Simulation summary

Calculations on Al2B4N3P3 (Amm2, #38) with r2SCAN+rVV10 yield an a of 6.772 Å, a unit-cell parameter b of 3.084 Å, a cell length c of 16.13 Å, a density ρ of 2.289 g/cc and an avg. NN distance rNN of 1.660 Å.